Computed values

According to PBEsol, SnCN2 in #194 has an average DOS within approximately ±0.2 eV of the Fermi level of 0.059 states/eV per atom.
At the PBEsol level, MnCo2Pd in #99 shows a lowest zone-centre optic mode frequency (negative when imaginary) of 121.9 cm-1.
According to HSE06, MgZrAuZn in F-43m (remark: without LO-TO splitting) has a highest phonon wavenumber at q = 0 (without LO–TO splitting) of 245 cm-1.
At the r²SCAN+SOC level, ScZrZn2 in #123 shows an E_f of -0.36 eV atom⁻¹.